Relaxed structures from a DFT study of these cases:
- an O vacancy with added 2 H near the interface of amorphous HfO2 on amorphous SiO2
- an O vacancy near the interface of amorphous HfO2 on amorphous SiO2

They can include metastable forms and reference structures, such as a clean host or a free molecule. Learned potentials proposed many of the starting structures, and made any amorphous part.

A periodic cell (H2Hf40O149Si35, charge +2), relaxed in r2SCAN:
226
Lattice="11 0 0 0 11 0 0 0 24.3671" pbc="T T T"
Hf 8.042 7.358 0.143
Si 7.987 2.367 0.243
O 7.021 3.684 0.158
Hf 3.291 10.752 0.24
O 0.786 8.673 0.526
O 1.211 3.265 0.583
Hf 4.345 7.603 0.896
O 7.017 1.236 0.965
O 9.318 2.796 1.113
Hf 10.623 4.625 1.15
O 1.589 0.255 1.297
O 6.258 8.035 1.263
Hf 10.799 10.312 1.31
O 8.741 5.79 1.428
O 9.04 8.698 1.419
Hf 7.26 10.071 1.493
O 3.96 0.87 1.889
O 3.392 9.252 1.896
O 9.051 0.136 1.991
Hf 2.213 2.096 2.092
O 0.645 5.897 2.31
O 4.185 3.354 2.498
O 3.453 6.69 2.463
Hf 5.662 1.938 2.682
O 5.819 10.774 2.926
O 0.216 1.496 3.012
O 7.391 2.984 2.988
O 0.22 9.114 2.99
Hf 9.27 1.875 3.118
Hf 7.911 4.947 3.119
O 9.828 4.136 3.246
Hf 1.663 7.635 3.209
O 7.578 9.18 3.338
O 1.602 3.528 3.424
Hf 9.353 8.295 3.442
Hf 3.708 10.452 3.51
Hf 3.993 5.052 3.629
O 5.979 5.469 3.58
O 2.575 1.029 3.977
O 8.324 6.651 4.236
Hf 0.394 5.001 4.341
O 8.208 0.594 4.394
O 10.933 7.114 4.46
O 2.772 8.748 4.494
O 5.405 1.667 4.634
O 2.205 5.996 4.597
Hf 6.666 10.15 4.847
Hf 1.132 1.996 5.023
O 10.003 2.336 5.207
O 4.669 10.205 5.242
O 3.903 3.882 5.312
O 7.639 4.419 5.438
O 6.152 8.209 5.422
O 9.316 9.087 5.367
O 4.503 6.305 5.532
Hf 6.572 6.242 5.563
O 0.303 0.184 5.776
O 1.296 3.893 5.839
Hf 9.222 0.325 6.108
O 10.182 5.297 6.072
Hf 4.157 8.374 6.105
Hf 4.448 2.18 6.301
Hf 9.906 7.325 6.26
Hf 9.072 3.618 6.538
Hf 2.794 5.183 6.545
O 2.431 1.631 6.673
O 7.332 10.615 6.716
O 8.058 6.796 6.986
O 8.367 1.837 7.15
O 0.486 8.143 7.191
O 2.765 9.699 7.441
Hf 0.835 10.181 7.376
O 4.922 0.547 7.518
O 3.257 7.029 7.483
O 5.915 2.881 7.553
O 3.436 3.733 7.92
O 5.119 8.782 7.901
O 9.833 10.424 7.906
O 0.031 3.056 8.01
O 1.261 5.608 7.97
O 5.829 5.78 8.043
Hf 6.791 0.961 8.19
Hf 1.883 2.303 8.568
O 8.766 4.187 8.55
Hf 7.772 6.049 8.839
Hf 1.749 7.477 8.765
O 0.925 0.53 8.921
Hf 4.059 10.355 8.939
Hf 5.125 4.014 9.151
Hf 10.919 4.649 9.176
O 9.787 6.537 9.176
Hf 4.938 7.374 9.289
O 3.446 1.327 9.493
O 8.511 1.197 9.629
O 6.155 10.475 9.607
O 3.248 8.491 9.726
O 0.501 8.986 9.662
O 7.006 7.612 9.767
O 3.798 5.794 9.887
Hf 10.138 10.951 9.876
O 6.089 2.251 9.994
O 1.489 3.683 10.124
O 6.844 4.718 10.176
Hf 7.995 3.046 10.33
O 1.086 6.334 10.48
O 9.117 9.291 10.645
Hf 10.389 7.661 10.74
O 9.848 3.845 10.907
O 4.09 3.636 10.956
Hf 7.095 9.346 10.954
O 3.948 10.589 11.233
Hf 2.633 4.994 11.29
O 5.19 8.302 11.275
Hf 4.296 1.679 11.375
O 10.662 1.088 11.471
O 9.152 6.647 11.986
Si 4.229 9.293 12.137
O 7.494 10.873 12.128
O 2.586 1.866 12.385
O 8.198 2.4 12.359
Hf 10.295 2.707 12.429
H 1.474 8.125 12.451
O 0.513 7.915 12.572
O 5.675 1.679 12.804
Si 7.188 1.191 12.973
O 3.334 5.865 12.981
O 7.3 8.174 12.965
O 2.939 8.716 12.983
O 0.8 3.984 13.149
Si 8.471 7.093 13.35
O 5.239 9.739 13.359
Si 1.951 1.44 13.775
H 0.468 1.653 13.899
O 2.004 10.862 14.028
Si 6.166 8.641 14.105
O 7.843 5.878 14.204
Si 0.114 7.623 14.177
Si 4.246 6.031 14.303
O 5.324 7.283 14.301
O 9.543 7.932 14.264
O 9.601 3.953 14.351
Si 2.425 9.381 14.418
O 7.614 0.924 14.513
O 5.013 4.613 14.543
Si 0.2 4.514 14.566
O 0.351 6.104 14.592
O 1.113 8.594 14.947
O 2.659 2.242 14.959
Si 8.361 4.71 15.203
O 7.058 9.375 15.239
O 3.521 9.329 15.582
O 7.141 3.797 15.724
O 3.419 6.325 15.686
Si 7.665 10.845 15.714
Si 5.517 3.922 15.929
O 0.645 3.911 15.964
O 4.871 2.467 16.247
O 9.181 10.893 16.305
Si 3.328 2.015 16.418
O 9.162 5.34 16.441
O 6.729 0.289 16.941
O 3.05 0.505 16.873
O 0.245 1.453 16.89
Si 4.156 6.25 17.146
Si 3.373 9.953 17.087
Si 0.859 2.935 17.247
O 5.011 4.86 17.159
O 5.265 7.411 17.368
Si 9.962 0.653 17.521
O 2.462 2.906 17.459
O 2.336 9.068 17.938
O 4.723 9.893 17.887
Si 8.883 5.698 18.004
O 7.542 6.532 18.073
Si 6.185 10.416 18.178
O 9.1 1.806 18.301
O 3.059 6.496 18.303
O 7.042 9.062 18.444
O 10.12 6.567 18.529
Si 6.416 7.56 18.509
O 0.119 3.458 18.581
O 10.352 10.562 18.641
O 8.659 4.339 18.832
Si 2.562 7.876 19.036
Si 9.632 3.099 19.15
O 6.081 0.342 19.462
O 1.168 7.597 19.722
Si 10.634 7.222 19.91
O 5.89 7.176 19.992
O 3.601 8.354 20.195
Si 9.889 10.191 20.159
O 9.836 8.584 20.279
O 8.436 10.784 20.516
Si 7.03 0.537 20.731
O 9.649 2.87 20.756
O 7.184 2.125 20.881
O 10.463 6.136 21.103
Si 4.718 7.546 21.061
O 10.952 10.879 21.168
Si 8.34 2.869 21.718
O 3.978 6.239 21.663
O 6.281 10.953 22.024
O 7.819 4.344 22.106
O 5.405 8.47 22.227
Si 0.437 0.328 22.633
O 0.982 1.869 22.613
O 1.034 7.507 22.577
O 5.2 4.199 22.72
Si 10.676 6.561 22.658
O 2.594 4.104 22.779
Si 3.877 5.134 22.867
Si 6.113 9.709 23.009
O 1.737 10.283 22.969
O 8.527 2.035 23.108
Si 6.669 4.626 23.228
O 9.424 7.419 23.152
Si 1.972 2.799 23.521
Si 1.601 8.661 23.521
O 6.724 6.162 23.639
O 10.825 5.327 23.703
O 10.425 0 23.82
O 3.189 8.608 23.848
O 7.493 9.333 23.783
O 3.088 1.779 24.119
O 3.906 5.941 24.261
O 5.242 10.227 24.299

A periodic cell (H2Hf40O149Si35, charge +2), relaxed in r2SCAN:
226
Lattice="11 0 0 0 11 0 0 0 24.3671" pbc="T T T"
O 7.024 3.681 0.14
Hf 8.048 7.351 0.145
Si 7.994 2.367 0.226
Hf 3.29 10.735 0.24
O 0.792 8.661 0.517
O 1.209 3.255 0.58
Hf 4.357 7.594 0.908
O 7.027 1.234 0.957
O 9.321 2.798 1.104
Hf 10.63 4.619 1.149
O 1.592 0.242 1.295
O 6.271 8.019 1.282
Hf 10.802 10.296 1.291
O 8.75 5.784 1.422
O 9.048 8.697 1.421
Hf 7.27 10.063 1.499
O 3.971 0.857 1.879
O 3.381 9.234 1.901
O 9.067 0.136 1.987
Hf 2.232 2.092 2.072
O 0.66 5.89 2.31
O 4.202 3.341 2.498
O 3.462 6.685 2.478
Hf 5.676 1.924 2.668
O 5.821 10.768 2.923
O 0.233 1.525 2.998
O 7.399 2.981 2.971
O 0.233 9.113 2.984
Hf 9.281 1.877 3.106
Hf 7.909 4.94 3.104
O 9.835 4.138 3.244
Hf 1.671 7.632 3.208
O 1.642 3.536 3.418
Hf 9.368 8.3 3.443
O 7.597 9.197 3.351
Hf 3.708 10.441 3.506
Hf 3.996 5.037 3.631
O 5.978 5.483 3.55
O 2.582 1.022 3.946
O 8.33 6.655 4.227
Hf 0.412 5 4.337
O 8.217 0.602 4.389
O 10.941 7.106 4.455
O 2.763 8.749 4.5
O 5.457 1.659 4.637
O 2.223 5.987 4.613
Hf 6.661 10.175 4.849
Hf 1.14 1.999 4.982
O 10.012 2.333 5.193
O 4.662 10.212 5.243
O 3.942 3.881 5.331
O 7.611 4.421 5.392
O 6.156 8.23 5.405
O 9.341 9.076 5.366
Hf 6.587 6.274 5.522
O 4.529 6.301 5.552
O 0.317 0.186 5.732
O 1.317 3.876 5.843
O 10.193 5.282 6.046
Hf 9.232 0.342 6.103
Hf 4.152 8.373 6.111
Hf 4.518 2.18 6.303
Hf 9.888 7.305 6.257
Hf 9.032 3.626 6.496
O 2.49 1.614 6.608
Hf 2.813 5.166 6.559
O 7.333 10.641 6.716
O 8.041 6.773 6.993
O 8.411 1.833 7.185
O 0.493 8.07 7.198
Hf 0.849 10.116 7.281
O 2.79 9.702 7.393
O 4.933 0.56 7.545
O 3.217 7.021 7.467
O 5.964 2.875 7.601
O 9.843 10.341 7.838
O 5.12 8.754 7.893
O 0.075 3.006 8.038
O 3.462 3.703 7.952
O 1.298 5.528 8.032
O 5.812 5.752 8.137
Hf 6.818 0.954 8.233
Hf 1.913 2.246 8.438
O 8.858 4.275 8.424
O 0.939 0.47 8.795
Hf 1.734 7.428 8.794
Hf 7.768 6.001 8.864
Hf 4.052 10.34 8.934
Hf 10.845 4.622 9.147
Hf 5.163 3.982 9.21
O 9.79 6.531 9.203
Hf 4.957 7.38 9.313
O 3.381 1.283 9.499
O 6.128 10.43 9.604
O 8.482 1.102 9.685
O 3.23 8.482 9.703
O 0.473 8.937 9.685
O 6.995 7.569 9.818
Hf 10.151 10.825 9.807
O 3.81 5.808 9.925
O 6.007 2.173 10.074
O 6.939 4.587 10.171
O 1.442 3.549 10.275
O 1.079 6.277 10.517
Hf 8.007 2.878 10.611
O 9.095 9.253 10.677
O 9.893 3.697 10.847
Hf 10.363 7.622 10.794
O 4.042 3.631 11.007
Hf 7.082 9.345 10.991
O 5.164 8.315 11.302
O 3.903 10.582 11.267
O 10.752 0.893 11.363
Hf 4.276 1.659 11.356
Hf 2.678 5.081 11.359
Hf 0.363 2.67 11.769
O 9.104 6.634 12.019
Si 4.209 9.296 12.182
O 7.325 10.865 12.188
O 2.385 1.868 12.321
O 7.854 2.417 12.47
H 1.452 8.119 12.489
O 0.496 7.88 12.604
O 5.429 1.546 12.933
O 3.391 5.907 13.007
O 7.274 8.198 13.003
O 2.906 8.698 13.003
Si 6.995 1.167 13.078
O 0.896 4.114 13.125
Si 8.431 7.094 13.388
O 5.182 9.716 13.434
Si 1.941 1.41 13.818
H 0.475 1.738 13.824
O 2 10.842 14.034
Si 0.09 7.601 14.217
Si 6.146 8.64 14.161
O 9.557 4.063 14.343
O 7.761 5.929 14.266
O 9.523 7.925 14.284
Si 4.262 6.03 14.368
O 5.324 7.277 14.369
Si 2.401 9.355 14.444
Si 0.13 4.508 14.518
O 7.429 0.89 14.605
O 4.998 4.6 14.597
O 0.357 6.099 14.645
O 2.766 2.21 14.909
O 1.076 8.602 14.971
Si 8.356 4.749 15.22
O 7.018 9.347 15.322
O 3.49 9.305 15.611
O 3.403 6.32 15.727
O 7.146 3.833 15.785
Si 7.619 10.825 15.785
O 0.63 3.821 15.872
Si 5.529 3.926 15.986
O 4.902 2.461 16.3
O 9.164 10.887 16.293
Si 3.358 2.008 16.416
O 9.148 5.394 16.465
O 3.053 0.504 16.871
O 0.254 1.407 16.891
O 6.759 0.265 17.067
Si 3.357 9.951 17.107
Si 0.844 2.912 17.193
O 4.982 4.852 17.211
Si 4.128 6.241 17.194
O 2.45 2.907 17.408
O 5.238 7.399 17.424
Si 9.95 0.636 17.511
O 4.708 9.881 17.9
Si 8.873 5.708 18.024
O 2.313 9.084 17.969
O 7.519 6.515 18.132
O 9.105 1.802 18.289
O 3.02 6.501 18.339
Si 6.158 10.387 18.264
O 0.118 3.457 18.529
O 10.104 6.588 18.549
O 7.004 9.033 18.548
Si 6.387 7.529 18.568
O 10.312 10.539 18.64
O 8.667 4.339 18.843
Si 9.643 3.096 19.127
Si 2.538 7.891 19.064
O 6.007 0.297 19.558
O 1.144 7.631 19.757
Si 10.613 7.234 19.93
O 5.854 7.121 20.041
O 3.588 8.365 20.217
Si 9.864 10.19 20.165
O 9.804 8.586 20.316
O 8.416 10.793 20.533
O 9.664 2.862 20.737
Si 7.013 0.545 20.772
O 7.184 2.135 20.876
O 10.453 6.134 21.112
Si 4.694 7.551 21.09
O 10.945 10.879 21.157
Si 8.355 2.874 21.699
O 3.937 6.266 21.714
O 7.834 4.348 22.094
O 6.302 10.997 22.105
O 5.404 8.497 22.228
Si 0.442 0.318 22.619
O 0.995 1.857 22.605
O 1.051 7.482 22.58
O 5.205 4.212 22.702
Si 10.684 6.551 22.663
O 2.6 4.098 22.792
Si 3.878 5.133 22.888
Si 6.118 9.714 23.033
O 1.742 10.267 22.96
O 8.542 2.041 23.094
Si 6.678 4.628 23.209
O 9.445 7.419 23.173
Si 1.973 2.79 23.519
Si 1.611 8.645 23.515
O 6.733 6.164 23.627
O 10.831 5.312 23.701
O 7.499 9.323 23.797
O 10.431 10.994 23.809
O 3.197 8.594 23.852
O 3.087 1.773 24.131
O 3.925 5.917 24.297
O 5.247 10.2 24.337

A periodic cell (H2Hf40O149Si35, charge +2), relaxed in r2SCAN:
226
Lattice="11 0 0 0 11 0 0 0 24.3671" pbc="T T T"
O 7.032 3.672 0.1
Hf 8.028 7.351 0.125
Si 7.987 2.351 0.188
Hf 3.27 10.747 0.239
O 0.754 8.666 0.498
O 1.174 3.254 0.591
O 7.022 1.234 0.947
Hf 4.325 7.602 0.903
O 9.312 2.784 1.07
Hf 10.601 4.637 1.138
O 6.242 8.021 1.248
O 1.565 0.247 1.293
Hf 10.782 10.294 1.288
O 8.723 5.794 1.428
O 9.024 8.694 1.419
Hf 7.263 10.073 1.494
O 3.953 0.871 1.88
O 3.379 9.254 1.898
O 9.051 0.135 1.998
Hf 2.203 2.091 2.084
O 0.647 5.888 2.31
O 4.196 3.359 2.507
O 3.449 6.698 2.487
Hf 5.666 1.94 2.669
O 5.817 10.788 2.926
O 0.218 1.53 3.014
O 7.388 2.997 2.965
O 0.22 9.112 2.981
Hf 9.27 1.888 3.103
Hf 7.899 4.956 3.128
O 9.825 4.14 3.232
Hf 1.66 7.636 3.231
O 7.576 9.199 3.349
O 1.632 3.534 3.437
Hf 9.352 8.309 3.45
Hf 3.705 10.453 3.512
Hf 3.996 5.053 3.639
O 5.972 5.501 3.578
O 2.563 1.019 3.953
Hf 0.403 4.999 4.341
O 8.325 6.669 4.252
O 8.22 0.618 4.402
O 10.932 7.112 4.457
O 2.768 8.762 4.503
O 5.445 1.688 4.641
O 2.212 5.997 4.619
Hf 6.665 10.187 4.857
Hf 1.137 2.008 5.006
O 10.01 2.357 5.211
O 4.667 10.233 5.249
O 3.948 3.911 5.348
O 7.614 4.435 5.412
O 6.161 8.246 5.434
O 9.332 9.092 5.374
O 4.521 6.331 5.573
Hf 6.583 6.287 5.567
O 0.318 0.205 5.785
O 1.321 3.893 5.856
Hf 9.233 0.362 6.12
O 10.195 5.295 6.058
Hf 4.153 8.403 6.13
Hf 4.532 2.216 6.32
Hf 9.892 7.319 6.268
Hf 9.034 3.648 6.53
O 2.508 1.651 6.62
Hf 2.811 5.198 6.569
O 7.326 10.671 6.728
O 8.053 6.791 7.022
O 8.421 1.849 7.215
O 0.503 8.087 7.192
Hf 0.835 10.129 7.344
O 2.787 9.753 7.413
O 3.216 7.055 7.486
O 4.94 0.597 7.572
O 5.975 2.908 7.63
O 5.123 8.799 7.909
O 9.822 10.38 7.881
O 3.473 3.742 7.97
O 1.307 5.554 8.049
O 0.085 3.051 8.06
O 5.832 5.793 8.153
Hf 6.822 0.977 8.254
Hf 1.922 2.287 8.445
O 8.855 4.296 8.463
O 0.925 0.529 8.828
Hf 1.734 7.457 8.818
Hf 7.816 6.059 8.914
Hf 4.051 10.371 8.961
Hf 5.167 4.038 9.23
Hf 10.854 4.677 9.17
O 9.823 6.558 9.226
Hf 4.967 7.42 9.328
O 3.375 1.309 9.54
O 0.483 8.989 9.645
O 6.134 10.479 9.643
O 8.515 1.158 9.737
O 3.238 8.52 9.708
O 6.993 7.63 9.822
Hf 10.153 10.87 9.841
O 3.836 5.84 9.956
O 6.013 2.218 10.105
O 6.935 4.645 10.204
O 1.461 3.577 10.292
O 1.102 6.306 10.549
Hf 7.992 2.935 10.633
O 9.111 9.304 10.694
O 9.903 3.695 10.865
Hf 10.435 7.7 10.892
O 4.037 3.665 11.043
Hf 7.098 9.371 11.017
O 5.165 8.362 11.325
O 3.909 10.625 11.345
Hf 4.31 1.696 11.38
Hf 2.702 5.147 11.41
O 10.9 0.822 11.481
Hf 0.377 2.699 11.744
O 9.048 6.616 11.93
Si 4.236 9.33 12.247
O 7.364 10.878 12.239
O 2.422 1.9 12.425
O 7.883 2.439 12.49
O 0.32 8.077 12.626
H 0.9 10.653 12.878
O 5.465 1.578 12.958
O 3.462 5.951 13.048
O 7.26 8.16 12.985
O 2.942 8.729 13.047
Si 7.028 1.19 13.111
O 0.947 4.107 13.098
Si 8.388 7.006 13.328
O 5.233 9.731 13.49
O 1.498 10.754 13.663
Si 1.873 1.42 13.851
H 0.467 1.874 13.954
O 7.7 5.792 14.134
Si 0.004 7.596 14.13
Si 6.215 8.661 14.19
O 9.594 4.042 14.324
Si 2.19 9.311 14.345
Si 4.309 6.068 14.423
O 9.415 7.752 14.354
Si 0.155 4.526 14.48
O 0.4 6.102 14.54
O 5.371 7.322 14.498
O 7.467 0.932 14.645
O 5.007 4.61 14.633
O 0.965 8.553 15.021
O 2.801 1.656 15.079
Si 8.356 4.72 15.168
O 7.16 9.372 15.291
O 3.148 9.841 15.479
O 0.684 3.826 15.821
O 7.169 3.801 15.786
O 3.434 6.337 15.781
Si 7.794 10.827 15.759
Si 5.555 3.894 15.992
O 9.383 10.919 16.136
O 4.941 2.413 16.275
O 9.131 5.437 16.389
Si 3.435 1.927 16.574
O 0.406 1.413 16.88
Si 3.431 10.027 17.073
O 7.125 0.195 17.173
Si 0.914 2.951 17.166
O 4.987 4.78 17.237
O 2.525 3.018 17.331
Si 4.109 6.154 17.263
O 4.989 9.822 17.258
O 3.209 0.584 17.418
Si 10.069 0.639 17.438
O 5.185 7.305 17.605
O 2.554 9.003 17.927
Si 8.908 5.711 17.968
O 7.531 6.466 18.145
Si 6.23 10.29 18.145
O 9.204 1.814 18.172
O 2.962 6.375 18.383
O 0.184 3.464 18.514
O 10.14 6.592 18.498
O 6.956 8.936 18.639
O 10.366 10.542 18.587
Si 6.392 7.423 18.674
O 8.729 4.325 18.762
Si 9.689 3.082 19.07
Si 2.602 7.828 19.057
O 5.871 0.177 19.435
O 1.16 7.721 19.703
Si 10.638 7.26 19.88
Si 9.837 10.201 20.094
O 5.928 6.994 20.166
O 3.678 8.293 20.187
O 9.797 8.596 20.251
O 8.352 10.777 20.345
Si 6.921 0.468 20.63
O 9.604 2.803 20.67
O 7.111 2.055 20.777
O 10.478 6.164 21.07
Si 4.721 7.479 21.139
O 10.849 10.902 21.151
Si 8.276 2.8 21.616
O 3.887 6.233 21.734
O 7.755 4.278 22
O 6.27 10.9 21.983
O 5.381 8.431 22.293
Si 0.386 0.322 22.609
O 0.945 1.861 22.605
Si 10.668 6.566 22.635
O 1.035 7.497 22.561
O 5.168 4.19 22.719
O 2.556 4.093 22.809
Si 3.843 5.109 22.915
O 1.695 10.277 22.934
O 8.479 2.001 23.034
Si 6.099 9.699 23.017
O 9.421 7.427 23.139
Si 6.663 4.601 23.166
Si 1.926 2.784 23.527
Si 1.579 8.663 23.501
O 6.76 6.138 23.573
O 10.805 5.33 23.684
O 7.483 9.337 23.791
O 10.391 10.998 23.812
O 3.164 8.615 23.852
O 3.05 1.773 24.126
O 3.909 5.911 24.312
O 5.227 10.245 24.293

A periodic cell (H2Hf40O149Si35, charge +2), relaxed in r2SCAN:
226
Lattice="11 0 0 0 11 0 0 0 24.3671" pbc="T T T"
O 7.028 3.691 0.147
Si 7.999 2.379 0.233
Hf 8.039 7.353 0.166
Hf 3.31 10.738 0.216
O 1.217 3.26 0.57
O 0.813 8.688 0.556
O 7.024 1.246 0.942
Hf 4.356 7.587 0.887
O 9.322 2.801 1.116
Hf 10.629 4.605 1.159
O 1.629 0.252 1.277
O 6.263 8.039 1.255
Hf 10.82 10.354 1.348
O 9.049 8.716 1.399
O 8.747 5.824 1.487
Hf 7.266 10.07 1.474
O 3.995 0.867 1.86
O 3.423 9.249 1.864
O 9.035 0.138 1.982
Hf 2.25 2.088 2.054
O 0.686 5.86 2.292
O 4.194 3.358 2.504
O 3.475 6.687 2.465
Hf 5.675 1.935 2.663
O 5.835 10.767 2.913
O 0.196 1.421 2.957
O 7.394 2.997 2.981
O 0.221 9.115 2.992
Hf 9.26 1.866 3.111
O 9.841 4.123 3.249
Hf 7.925 4.953 3.18
Hf 1.654 7.618 3.187
O 7.572 9.147 3.312
O 1.568 3.468 3.404
Hf 9.354 8.277 3.408
Hf 3.73 10.435 3.482
Hf 4.036 5.065 3.642
O 6.005 5.498 3.604
O 2.576 0.999 3.917
Hf 0.423 4.974 4.333
O 8.365 6.654 4.324
O 8.189 0.583 4.377
O 10.947 7.084 4.404
O 2.775 8.731 4.459
O 5.421 1.652 4.614
O 2.23 5.962 4.593
Hf 6.671 10.115 4.832
Hf 1.128 1.953 4.957
O 10.008 2.299 5.175
O 4.676 10.179 5.222
O 3.933 3.861 5.312
O 9.316 9.084 5.317
O 7.647 4.41 5.428
O 6.158 8.177 5.417
O 4.519 6.269 5.557
O 0.3 0.15 5.718
Hf 6.582 6.228 5.651
O 1.321 3.842 5.829
O 10.213 5.27 6.046
Hf 9.216 0.312 6.082
Hf 4.143 8.343 6.083
Hf 9.862 7.289 6.197
Hf 4.494 2.157 6.286
Hf 9.079 3.593 6.525
Hf 2.807 5.135 6.549
O 2.469 1.579 6.581
O 7.311 10.617 6.701
O 8.079 6.797 7.048
O 0.474 8.037 7.139
O 8.405 1.807 7.176
Hf 0.813 10.082 7.278
O 3.192 7.005 7.423
O 2.76 9.661 7.388
O 4.901 0.536 7.536
O 5.962 2.846 7.56
O 9.806 10.299 7.808
O 3.465 3.652 7.926
O 5.114 8.725 7.869
O 0.053 3.018 7.998
O 1.309 5.503 8.042
O 5.876 5.753 8.059
Hf 6.791 0.931 8.21
Hf 1.883 2.224 8.402
O 8.849 4.259 8.437
Hf 1.721 7.429 8.742
O 0.879 0.484 8.754
Hf 7.837 6.024 8.915
Hf 4.022 10.296 8.919
Hf 5.189 3.961 9.167
Hf 10.835 4.631 9.156
O 9.816 6.497 9.306
Hf 4.977 7.371 9.304
O 3.322 1.193 9.504
O 0.487 8.953 9.6
O 6.066 10.423 9.614
O 8.46 1.071 9.668
O 3.249 8.432 9.684
O 3.882 5.737 9.834
O 6.976 7.572 9.83
Hf 10.117 10.799 9.777
O 6.004 2.155 10.03
O 1.442 3.523 10.226
O 6.93 4.588 10.163
O 1.135 6.291 10.51
Hf 7.996 2.867 10.576
O 9.107 9.229 10.66
O 9.899 3.631 10.819
O 4.026 3.561 10.94
Hf 10.512 7.689 10.921
Hf 7.093 9.347 10.973
Hf 2.694 5.052 11.228
Hf 4.25 1.593 11.335
O 10.761 0.803 11.364
O 5.176 8.329 11.364
O 3.808 10.519 11.418
Hf 0.376 2.595 11.711
O 9.189 6.612 12.031
O 7.328 10.886 12.153
O 2.372 1.811 12.311
Si 4.241 9.268 12.329
O 7.843 2.431 12.443
O 0.43 8.16 12.641
O 3.483 5.933 12.805
O 5.423 1.562 12.906
Si 6.987 1.179 13.047
O 7.408 8.247 12.954
O 0.851 3.999 13.078
H 1.284 10.159 13.188
O 3.164 8.473 13.3
Si 8.524 7.105 13.386
O 5.293 9.757 13.501
Si 1.86 1.234 13.749
H 0.423 1.667 13.775
O 1.822 10.626 13.847
Si 4.375 6.136 14.102
Si 0.116 7.619 14.126
Si 6.307 8.677 14.116
O 7.763 5.956 14.221
O 9.477 4.039 14.323
O 5.508 7.273 14.272
Si 0.059 4.477 14.416
O 0.341 6.052 14.4
O 9.543 7.885 14.397
O 4.881 4.673 14.501
O 7.43 0.898 14.576
O 2.703 1.883 14.923
Si 2.74 8.421 14.862
O 1.175 8.318 15.145
Si 8.316 4.784 15.194
O 7.15 9.318 15.317
O 3.402 6.804 15.41
O 0.569 3.844 15.796
O 7.034 3.959 15.767
Si 7.574 10.848 15.775
Si 5.423 4.041 15.901
O 3.498 9.39 15.861
O 4.813 2.596 16.242
Si 3.31 2.04 16.416
O 9.069 10.954 16.384
O 9.116 5.383 16.456
O 6.522 0.223 16.933
O 0.21 1.446 16.9
O 4.74 5.057 16.989
Si 4.101 6.528 17.019
O 3.177 0.635 17.146
Si 0.773 2.972 17.136
O 5.305 7.551 17.238
O 2.383 3.013 17.307
Si 3.319 10.073 17.332
Si 9.92 0.68 17.558
Si 8.808 5.721 18.005
O 7.44 6.519 18.076
O 2.955 6.807 18.084
O 2.159 9.32 18.151
O 4.63 9.845 18.195
O 9.075 1.837 18.341
Si 6.114 10.425 18.264
O 0.059 3.539 18.473
Si 6.377 7.613 18.483
O 7.029 9.099 18.501
O 10.006 6.619 18.559
O 10.317 10.579 18.666
O 8.598 4.367 18.848
Si 9.614 3.155 19.136
Si 2.439 8.015 19.089
O 6.123 0.438 19.478
O 1.097 7.523 19.732
O 5.733 7.2 19.902
Si 10.55 7.224 19.943
Si 9.88 10.214 20.189
O 3.47 8.367 20.283
O 9.807 8.609 20.327
O 8.444 10.826 20.572
O 9.683 2.939 20.745
Si 7.049 0.597 20.766
O 7.212 2.181 20.916
O 10.403 6.133 21.128
Si 4.651 7.566 21.062
O 10.968 10.881 21.18
Si 8.386 2.925 21.726
O 3.965 6.239 21.671
O 6.277 10.986 22.034
O 7.849 4.393 22.121
O 5.412 8.49 22.177
Si 0.449 0.322 22.647
O 0.997 1.861 22.606
O 1.017 7.496 22.598
O 5.213 4.206 22.701
Si 10.655 6.556 22.679
O 2.6 4.096 22.761
Si 3.881 5.125 22.866
Si 6.125 9.713 22.989
O 1.747 10.27 22.972
O 8.579 2.075 23.105
Si 6.675 4.642 23.226
O 9.416 7.426 23.173
Si 1.981 2.796 23.511
Si 1.602 8.649 23.537
O 10.8 5.313 23.711
O 6.705 6.174 23.654
O 10.444 0.005 23.841
O 3.199 8.582 23.829
O 7.498 9.325 23.762
O 3.102 1.786 24.116
O 3.904 5.917 24.267
O 5.256 10.217 24.284
